Calculated properties

formula & space group & system & theory & remark & result \\
\hline
a-In–Ga–Zn–O with cation ratio In:Ga:Zn = 4:1:1 & - & O atom (bonded to 3 In; 3.71 Å from the defect) at interstitial H (charge -1; as H on metal; nearest metals Zn at 1.7 Å, In at 1.8 Å, Ga at 2.8 Å, In at 3.3 Å and In at 3.4 Å) & r2SCAN & such values missed their lab check; a learned potential made the glass; usually not the lowest form at this charge & ¹⁷O quadrupolar coupling constant C_Q 4.49 MHz; EFG asymmetry parameter η 0.33 \\
hydroxylated HfO$_2$(-111) of the monoclinic phase, with 2.3 terminal and 2.3 bridging OH groups and 2.3 H$_2$O per nm² & - & reaction O-H* + Hf(NMe2)4 → O-Hf(NMe2)3* + HNMe2 (first ligand exchange), simulation cell of area 1.31 nm² & HSE06-D3(BJ)//r2SCAN+rVV10 & not checked against measurements; includes a rearrangement of the surface & energy change on reactant adsorption (adsorbed minus separated) -1.88 eV \\
polar orthorhombic (Pca21) HfO2 with La on 6.25% of the cation sites and compensating vacancies on 1.56% of the O sites & - & (001) film at 0% biaxial strain, one quasi-random Hf30La2O63 cell & r2SCAN+rVV10 & - & mean Bader charge on La atoms 2.14 e; mean Bader charge on Hf atoms 2.73 e; mean Bader charge on O atoms -1.36 e \\
magnesium and molybdenum co-doped zinc blende GaN, 6.25 at.% Mg and 2.08 at.% Mo on the cation sublattice & - & fully relaxed Ga$_{44}$Mg$_3$MoN$_{48}$ supercell, one special quasi-random structure & r2SCAN & the same calculation in HSE06 missed its lab check & computed VBM–CBM gap (counting any defect levels) 1.6 eV \\
reaction MoH2Cp2* → MoHCp2* + H* on Mo(110) precovered with 1.7 (Cp) per nm² & - & A = 1.75 nm² & harmonic transition-state theory on r2SCAN+rVV10//rev-vdW-DF2 & the same calculation in rev-vdW-DF2 missed its lab check on clean surfaces' barriers; an adsorbate's ring lies on the surface, and has nearly left its metal; may be too fast, as any rise to the separated fragments isn't counted & log10 of the forward rate constant in s⁻¹ at 200 °C 11.0; log10 of the forward rate constant in s⁻¹ at 300 °C 11.4; log10 of the forward rate constant in s⁻¹ at 400 °C 11.7 \\
orthorhombic tantalum(V) nitride & - & substitutional Sc impurity at the Ta site, at the 4c position, 6 × N at ⟨d⟩ = 2.08 Å & DD-RSH-CAM & a lower state may be missing & lowest stable defect charge state -2 e \\
polar orthorhombic (Pca21) HfO2 with Ba on 3.12% of the cation sites and Nb on 6.25% of the cation sites & - & stress-free, one quasi-random Hf29Nb2BaO64 cell, uniform polarization reversal with oxygen crossing the cation planes, through Pbcm & HSE06 on r2SCAN+rVV10 geometries & not checked against measurements & switching barrier E$_b$ 168.6 meV per formula unit \\
bare AlN(10-10) & - & ordered monolayer of the alcohol C18H38O (R-OH → RO* + H*, R = octadecyl, H* on a surface anion) & r2SCAN+rVV10 on rev-vdW-DF2 geometries & not checked against measurements; a small difference, which magnifies errors & ΔE$_{rxn}$ per additional molecule for a coverage change from 2.59 to 3.24 nm⁻² (exothermic if negative) -4.5 eV; ΔE$_{rxn}$ per additional molecule for a coverage change from 3.24 to 4.32 nm⁻² (exothermic if negative) -5.0 eV \\
Al-site-doped AlSb (F-43m) with 2.7×10²⁰ Mg atoms per cm³ (1.56% of that sublattice) & - & without spin-orbit coupling, r2SCAN+rVV10 cell size and shape kept as before doping, periodically spaced neutral dopants & LAK on r2SCAN geometries & not checked against measurements & Fermi velocity relative to that of the undoped band, corrected for supercell zone folding 0.94; Bloch character of the unfolded band at the Fermi energy 90 %; Mg contribution to the band at the Fermi level 0.5 %; projected weight of the undoped band on the atom to be replaced, at the Fermi surface 0.2 % \\
N/Si(100), coverage 3.4 N nm⁻², adsorbed on the clean p(2×2) buckled-dimer reconstruction & - & reaction N(g) → N(surface), cell area 1.18 nm² & RPBE//r2SCAN+rVV10 & r2SCAN+rVV10 missed its lab check on metals; a rebuilt layer, which a real surface needn't reach & average reaction energy from zero to this coverage -5.90 eV \\
one sulfur atom incorporated on the cobalt sublattice of CoAl at 2.1 Å below the Al/Co-terminated (110) face & - & S moves off-site on relaxation & rev-vdW-DF2 & metastable, as a structure with a displaced host atom lies lower & S height above the topmost atoms of the clean surface -1.22 Å; S displacement from the ideal lattice site 1.13 Å; S–Co nearest-neighbour distance 2.23 Å; S–Al nearest-neighbour distance 2.36 Å; q$_{Bader}$(S) -1.32 e; max. host atom displacement 0.94 Å \\
hexagonal La2O3 & P-3m1 & Pt migration by the interstitial mechanism, path: the lowest for long-range travel within one plane, charge 0 & PBEsol & a rival form or path lies close; not checked against measurements & lowest principal component of the activation elastic dipole tensor, transition state minus the orientation average of the ground state (positive if the crystal expands) -6.4 eV; middle eigenvalue of ΔP = P$_{saddle}$ − ⟨P$_{ground}$ state⟩, with ⟨ ⟩ the average over orientations (positive for lattice expansion) -1.6 eV; highest principal value of the activation elastic dipole tensor (saddle point minus orientation-averaged ground state, positive for expansion) 0.5 eV \\
reaction Co(iPr-amd)2* → Co(CH3CH(CH3)NC(CH3)NC(CH3)CH3)(iPr-amd)* + H* on Co/Si-terminated CoSi(100) precovered with 10.2 H per nm² & - & 1.56 nm² cell, iPr-amd: N,N'-diisopropylacetamidinate & r2SCAN+rVV10//rev-vdW-DF2 & the same calculation in rev-vdW-DF2 missed its lab check on clean surfaces' barriers; the barrier may be far too high, as the path may not begin at the reactant's lowest pose; the energy of spin polarization is rev-vdW-DF2's; the slab's lower magnetic state isn't used; may be bound too weakly, as this method favours another spin & energy of the activated complex relative to the reactant in the gas phase -0.84 eV; transition-state energy relative to that on the clean surface, both referenced to the gas phase 2.31 eV \\
amorphous indium gallium oxide with an atomic In:Ga ratio of 1:2 & - & O atom (of a hydroxyl; neighbours Ga at 1.86 Å (which has 4 O), Ga at 1.88 Å (5 O); H at 0.994 Å; 0.99 Å from the defect) at interstitial H (charge +1; as a hydroxyl; nearest metals Ga at 2.5 Å, Ga at 2.6 Å, Ga at 2.8 Å, Ga at 2.9 Å and In at 3.1 Å) & r2SCAN with half a core hole & such values missed their lab check; a learned potential made the glass; includes a lasting rearrangement of the glass & O K-edge XAS onset shift vs. the same atom in the defect-free structure 1.95 eV; centre-of-gravity shift of the O K-edge absorption spectrum with respect to the same atom in the defect-free cell 1.69 eV \\
siloxane-terminated bare α-quartz SiO$_2$(0001) & - & one impact of a neutral 25 eV H atom, incident along the normal, aimed at a point 0.1 Å from the highest Si atom, on a line that passes 1.57 Å from O at the top and 1.51 Å from O 0.1 Å below the top, slab at 0 K, depths below the host's highest atom, negative above it & r2SCAN molecular dynamics & the pseudopotentials make the closest collision's repulsion too low; one trajectory, not a mean & projectile d$_{NN}$ (t = 5.8 fs) 1.54 Å; projectile d$_{NN}$ (t = 6.8 fs) 1.89 Å; projectile d$_{NN}$ (t = 7.7 fs) 2.36 Å; projectile d$_{NN}$ (t = 8.7 fs) 2.90 Å \\
4H-silicon carbide & P6$_3$mc & Sc–Cl complex ($\mathrm{Sc_{Si}}$–$\mathrm{Cl_{C}}$), 4H polytype, charge +1, spin 1/2, on the quasi-cubic site of C and the quasi-cubic site of Si, about Cs symmetry, nucleus: Sc with 4 C at 2.06 to 2.36 Å and 1 Cl at 2.49 Å, part of the defect, 4.11 Å from the atom with the most spin & HSE06 & transition-metal guests' couplings missed their lab check & a$_{iso}$(⁴⁵Sc) 0.12 MHz; b(⁴⁵Sc) (where A$_∥$ = a + 2b) 0.50 MHz \\